crystal; space group; system; functional; remark; result
amorphous 1:3:6 indium-gallium-zinc oxide; -; O atom (bonded to 1 Ga and 2 Zn at 1.80 to 1.93 Å), sample 4, generated by quenching, no defect introduced; HSE06 on r²SCAN geometries; "such values missed their lab check; a learned potential made the glass"; quadrupole coupling C_Q of ¹⁷O 5.10 MHz
monoclinic HfO₂; -; carbon on the oxygen site, charge-state-specific ground-state geometry; hybrid DFT (HSE06); "the supercell may bias an open shell's anisotropy; not checked against measurements"; "change in formation energy at a hydrostatic volume change of -1.5% (charge +3, Fermi level at the valence band top) -25 meV; change in formation energy at a hydrostatic volume change of +1.5% (charge +3, Fermi level at the valence band top) -31 meV; change in formation energy at -2% biaxial strain in the (001) plane (charge +3, Fermi level at the valence band top) -54 meV; change in formation energy at +2% biaxial strain in the (001) plane (charge +3, Fermi level at the valence band top) -192 meV; change in formation energy at -1% strain under uniaxial stress along [100] (charge +3, Fermi level at the valence band top) -57 meV; change in formation energy at +1% strain under uniaxial stress along [100] (charge +3, Fermi level at the valence band top) 43 meV"
Al₂Ti; Cmmm, no. 65; off-stoichiometric with 0.2 at% extra Ti, axes chosen so that a < b; PBEsol + dilute-defect thermodynamics; "the same calculation in r2SCAN missed its lab check on diffusion in compounds; a lower path may exist"; "effective activation energy at 300 °C of diffusion by the Ti vacancy, formation plus migration (along c) 5.31 eV; effective activation energy at 300 °C of diffusion by the divacancy, formation plus migration (along c) 5.09 eV"
C; Fd-3m; Zr on C's site, neutral, 1e20 defects/cm³; r²SCAN + T-matrix and Boltzmann transport; this method missed its lab check; "reduction of the lattice thermal conductivity at 300 K 83 %; added thermal resistivity at 300 K 2.0 m K/kW"
the reaction (MeCp)* + O* → cyclo[C(CH2)CHCHCHCH]* + OH* on Ir(111); -; -; harmonic transition-state theory on optB88-vdW//rev-vdW-DF2; "the same calculation in rev-vdW-DF2 missed its lab check on barriers; the barrier may be too low, as DFT didn't follow the whole path"; "log10 of the forward rate constant in s⁻¹ (200 °C, per site at unit coverages) 2.4; log10 of the forward rate constant in s⁻¹ (300 °C, per site at unit coverages) 4.3; log10 of the forward rate constant in s⁻¹ (400 °C, per site at unit coverages) 5.5; log10 of the backward rate constant in s⁻¹ (300 °C, per site at unit coverages) 2.5"
Sn substitutional at the W site of freestanding single-layer 2H-WS₂; -; -; hybrid DFT (HSE06); such sites, shapes and spins missed their lab check; "Bader charge of the Sn atom (charge -1) 1.69 e; net spin moment (charge -2) 0.0 μB; distance from the Sn atom to its nearest neighbour, S (charge -2) 2.50 Å; Bader charge of the Sn atom (charge -2) 1.72 e"
4H-CSi; -; gold interstitial defect; DFT (r2SCAN); "the spin is unsure; a lower state may be missing; the guest may have taken a host atom's site"; "unpaired electrons (charge +2) 1; local moment on the Au atom (charge +2, in its PAW sphere) 0.14 μB"
the reaction SiCl3F* → SiCl2F* + Cl* on Si-terminated tetragonal MoSi2(112); -; -; harmonic transition-state theory on optB88-vdW//rev-vdW-DF2; the same calculation in rev-vdW-DF2 missed its lab check on barriers; "log10 of the forward rate constant in s⁻¹ (200 °C) 6.0; log10 of the forward rate constant in s⁻¹ (300 °C) 7.1; log10 of the forward rate constant in s⁻¹ (400 °C) 7.8; log10 of the backward rate constant in s⁻¹ (300 °C, per site at unit coverages) -4.7; log10 of the reaction probability per collision from the gas (300 °C) -5.1"
adsorbate-free Si(001)-(2x1); -; band of the bend of SiH bonded to three Si (2 modes per cell) at the reacting site after the step SiH3Cl(g) → SiH2Cl* + H* (at the two atoms of one dimer (bare Si and bare Si)), supercell cross-section 2.4 nm²; DFT-PBEsol; "not checked against measurements; the product may have lower forms; rough, from few k-points"; infrared intensity (per cell, summed over both in-plane directions) 520 km/mol
RhAl growth by thermal ALD ([RhCl(PF₃)₂]2 → Al(CH₃)₂Cl → H₂) on RhAl(110) with mixed Al/Rh termination; -; doses: 10 Pa for 2 s then 100 Pa for 10 s then 100 Pa for 10 s, with 5 s purges; a mean-field microkinetic model on RPBE//rev-vdW-DF2 (worse than guessing on published processes); "this model missed its lab check; growth from the precursor alone may be false; self-limited growth"; "net Al growth per cycle (300 °C) 18 atoms/nm²; net Rh growth per cycle (300 °C) 18 atoms/nm²"
Ga substituting for one Mo atom in the first layer of the Mo(100) surface; -; -; rev-vdW-DF2; -; "height of Ga above the clean surface's top atoms 0.13 Å; displacement of Ga from the lattice site 0.26 Å; distance from Ga to the nearest Mo 2.75 Å; Bader charge of Ga -0.22 e; largest displacement of a host atom 0.24 Å"
removal of one neutral bromine atom from a free, rearranged SbHBr₂⁺ ion to leave SbHBr⁺; -; -; ωB97M-V//ωB97X-D3(BJ); not checked against measurements; dissociation energy at 0 K 1.97 eV
surface reaction BO* → B* + O* on the Si-terminated MnP-type RhSi(011) surface (axes b < a < c); -; -; optB88-vdW//rev-vdW-DF2; not checked against measurements; reaction energy (each species adsorbed separately) 2.34 eV
gas-phase dissociative ionization e⁻ + Ga(O)Me → GaO + CH3⁺ + 2 e⁻; -; -; r²SCAN-D4//ωB97X-D3(BJ); not checked against measurements; thermochemical threshold energy at 0 K 12.88 eV
transition state of the gas-phase ligand exchange CoCp2 + AlCl3 → CoCpCl + AlCpCl2; -; doublet path, step 2 of 2; ωB97X-D3(BJ); spin-contaminated; "Al-C distance (bond that the reaction forms) 2.01 Å; Al-C Mayer bond order (bond that the reaction forms) 1.07"
gas-phase reaction SbCl2 → SbCl + Cl; -; -; CCSD(T)//PBE0-D3(BJ); -; bond dissociation enthalpy at 298 K 303.1 kJ/mol
GeH⁺ formation from gas-phase Ge(O)H (e⁻ + Ge(O)H → GeH⁺ + O + 2e⁻); -; -; PBE0-D3(BJ)//ωB97X-D3(BJ); not checked against measurements; thermochemical threshold energy at 0 K 12.31 eV
bare Co(0001); -; ordered monolayer of the alkyne C14H26 (R-C≡CH → RCC* + ½ H2, R = dodecyl), 3.81 molecules per nm², 1 per cell; BEEF-vdW on rev-vdW-DF2 geometries; not checked against measurements; "reaction energy per molecule (from the uncoated surface and the gas, negative if favourable) -2.04 eV; work function of the uncoated surface 5.14 eV"
silicon oxycarbide (amorphous, 9 at% C, 0 at% H, model formula Si₄₂C₁₀O₆₄); -; reaction Si-O + HF → Si-F + H-O of one molecule with one Si-O bond, reaction product at one 1.67 Å bond chosen for a low-energy saddle point, where the attacked Si had 4 O neighbours and the leaving O had 2 Si, its other bond lying at 133° to this one; r²SCAN+rVV10; the glass is a bond-switching model; "distance from the attacked Si to the leaving O 3.17 Å; distance from the attacked Si to the molecule's F 1.59 Å; distance from the molecule's F to the transferred H 2.00 Å; distance from the leaving O to the transferred H 0.96 Å"
Si₂V; P6₂22, no. 180; freestanding [0001]-oriented nanowire, 0.48 nm in diameter,, 9-atom V₃Si₆ repeat unit; DFT (r2SCAN); -; "share of the bulk's bonds lost in the ideal cut (bonds of up to 2.99 Å) 53 %; share of undercoordinated atoms in the ideal cut 100 %"
SiH₃N(CH₃)₂* dissociation to SiH₂N(CH₃)₂* and H* on the Ni/Si-terminated NiSi(111) surface with 2.6 preadsorbed Si atoms per nm²; -; cell cross-section 1.16 nm^2; RPBE//rev-vdW-DF2; the saddle is mainly another motion than the bond's breaking; energy of the transition state relative to the gas-phase reactant 0.63 eV
bare Rh(111) slab; -; "N atom (bonded to 2 C and Si, and to Rh of the surface; one of 2 alike) of intact adsorbed SiMe2(NMe2)2, 1.01 nm⁻² coverage"; RPBE ΔSCF on r²SCAN+rVV10 geometries; its lab check passed, but had no case like this; core-level N 1s binding energy (from the Fermi level, calibrated to one measured line) 399.63 eV
adsorbate-free Cu(100) surface; -; ordered monolayer of the phosphonic acid C8H19O3P (R-PO(OH)2 → RPO3H* + ½ H2, R = octyl), 1-molecule cell, 3.94 molecules/nm²; optB88-vdW on rev-vdW-DF2 geometries; not checked against measurements; reaction energy per molecule (from the uncoated surface and the gas, negative if favourable) -2.58 eV
cubic In₂O₃; -; zinc–hydrogen complex (Zn_In–Hᵢ), charge 0, C1 symmetry, local vibrational mode: the 2nd highest of 3, a bend or wag of H across its bond to O; HSE06 at r²SCAN's lattice; -; harmonic wavenumber 1144 cm-1
clean Ge(001)-(2×1) surface with Si as the topmost atomic layer; -; reaction SiH4(g) → SiH3* + H* (dissociative adsorption) at the two atoms of one dimer (bare Si and bare Si), periodic surface cell, 2.56 nm²; RPBE//r²SCAN+rVV10; r2SCAN+rVV10 missed its lab check on barriers; "activation barrier (from the adsorbed state) 0.26 eV; transition-state energy (relative to the separated reactants) 0.30 eV; reverse barrier 1.91 eV; overall barrier (largest rise from any state to a later one) 0.30 eV"
near-interface Ga dangling bond with three N back-bonds at SiO₂/GaN(1-100); -; 0.7 Å into the GaN from interface 1, total charge 0, reaction: Ga• + H2 → Ga-H + H; hybrid DFT (HSE06); "one path at one site in one model; the end was held apart, and is no minimum; not checked against measurements"; energy of the final state relative to the neutral dangling bond alone and H2 in the gas 1.43 eV
(Y, Mo):ZrO₂, antipolar orthorhombic Pbca, Y/(all cations) = 12.5%, Mo/(all cations) = 6.25%; -; 0 GPa, Zr₂₆Y₄Mo₂O₆₄ quasirandom supercell, single configuration; r²SCAN+rVV10; not checked against measurements; energy relative to the polar Pca21 phase -3.9 meV per formula unit
free pair of neutral tantalum and iridium atoms; -; lowest-lying state found, measured from the free-atom dissociation limit; scalar-relativistic PBE0; not checked against measurements; "interaction energy (0.45 Å apart) 7415.0 eV; interaction energy (0.5 Å apart) 5212.8 eV; interaction energy (0.6 Å apart) 2628.6 eV; interaction energy (0.7 Å apart) 1424.4 eV; interaction energy (0.8 Å apart) 806.0 eV; interaction energy (0.9 Å apart) 467.6 eV"
reaction 5 Al(CH3CH(CH2)CH3)3(g) + TaF5(g) → Ta(s) + 5 Al(CH3CH(CH2)CH3)2F(g) + 5/2 CH3CH(CH3)CH3(g) + 5/2 CH3C(CH2)CH3(g); -; -; ωB97M-V with measured sublimation enthalpies; this method missed its lab check; reaction enthalpy at 298 K -1.93 eV
rupture of the Si–O linkage of SiF₃-OSiH₃ (a molecular model of SiO₂) on attack by HF together with HCl in water; -; with 3 extra water molecules treated explicitly, 1 mol L⁻¹ preassembled etchant, via an associative pathway; DLPNO-CCSD(T)/CBS//B3LYP-D4 plus ωB97M-V/SMD solvation; "this method missed its lab check; the change with temperature is unreliable"; log10 of the Eyring rate per bond in s⁻¹ (80 °C, 1 mol/L of preassociated etchant) 4.8
amorphous oxide of Ga and Zn in the atomic ratio 5:1; -; "Zn atom (neighbours O at 1.94, 2.01, 2.06, 2.10 and 2.22 Å; nearest metal Zn at 2.79 Å; 2.58 Å from the defect) at interstitial H (charge +1; as a hydroxyl; nearest metals Ga at 2.5 Å, Zn at 2.6 Å, Ga at 2.8 Å, Ga at 3.4 Å and Zn at 3.5 Å)"; LAK on r²SCAN geometries; "such values missed their lab check; a learned potential made the glass; includes a lasting rearrangement of the glass"; "quadrupole coupling C_Q of ⁶⁷Zn 13.8 MHz; field-gradient asymmetry η 0.62"
gas-phase reaction BMe2(OSiH3) → BMe2 + OSiH3; -; -; r²SCAN-D4//PBE0-D3(BJ); not checked against measurements; bond dissociation enthalpy at 298 K 589.3 kJ/mol